Simulation summary

a substrate-free Hf₀.₅Zr₀.₅O₂ film 5 cation layers thick, cut parallel to the (211) plane of the antipolar Pbca crystal (indices defined for lattice constants 10.0, 5.2, 5.1 Å, hafnium and zirconium occupying alternate planes, double-sided adsorption with 3 HF per side in a 90 Å² cell) was studied in r2SCAN+rVV10 (remark: not checked against measurements; sensitive to the arrangement of H), where its avg. cation Bader charge, cation layer no. 1 from higher-vacuum-level surface equals 2.68 e, its avg. cation Bader charge, cation layer no. 2 from higher-vacuum-level surface equals 2.67 e, its avg. cation Bader charge, cation layer no. 3 from higher-vacuum-level surface equals 2.67 e, its avg. cation Bader charge, cation layer no. 4 from higher-vacuum-level surface equals 2.67 e and its avg. cation Bader charge, cation layer no. 5 from higher-vacuum-level surface equals 2.68 e.
a substrate-free ZrO₂ film 6 cation layers thick, cut parallel to the (001) plane of the antipolar Pbca crystal (indexed in a 10.1 × 5.3 × 5.1 Å basis, double-sided HF adsorption, 2 per side per 53 Å² cell) was studied in r2SCAN+rVV10 (remark: not checked against measurements), where its mean Bader charge of the cations in cation layer 1, counted inward from the surface and averaged over the two faces equals 2.68 e, its mean Bader charge of the cations in cation layer 2, counted inward from the surface and averaged over the two faces equals 2.68 e and its mean Bader charge of the cations in cation layer 3, counted inward from the surface and averaged over the two faces equals 2.68 e.
a freestanding (011̄2)-oriented α-Al₂O₃ (corundum structure, R3̄c) film 8 cation layers thick (indexed to lattice parameters 4.8, 4.8 and 13.0 Å, both faces N-substituted, each with 1 × (2 N for 3 O) per 24 Å² cell) was studied in r2SCAN+rVV10 (remark: not checked against measurements), where its mean Bader charge of the cations in cation layer 1, counted inward from the surface and averaged over the two faces equals 2.43 e, its mean Bader charge of the cations in cation layer 2, counted inward from the surface and averaged over the two faces equals 2.46 e, its mean Bader charge of the cations in cation layer 3, counted inward from the surface and averaged over the two faces equals 2.51 e and its mean Bader charge of the cations in cation layer 4, counted inward from the surface and averaged over the two faces equals 2.52 e.
Within r2SCAN+rVV10, a substrate-free ultrathin HfO₂ film (polar orthorhombic Pmn21 parent phase, (100) orientation, 8 cation layers) (indexed in a 3.4 × 5.1 × 3.8 Å basis, double-sided H₂O adsorption, 3 per side per 39 Å² cell) (remark: not checked against measurements) is found to have a mean Bader charge of the cations in cation layer 1, counted inward from the surface and averaged over the two faces of 2.67 e, a mean Bader charge of the cations in cation layer 2, counted inward from the surface and averaged over the two faces of 2.67 e, a mean Bader charge of the cations in cation layer 3, counted inward from the surface and averaged over the two faces of 2.66 e and a mean Bader charge of the cations in cation layer 4, counted inward from the surface and averaged over the two faces of 2.66 e.